YAu2Zn3 [P6/mmm]
functional: r2SCAN+rVV10
density of states within about 0.2 eV of the Fermi energy: 0.377 states/eV per atom

WRu [R3], on the lattice of WMo
functional: DFT-r2SCAN
density of states within about 0.2 eV of the Fermi energy: 0.920 states/eV per atom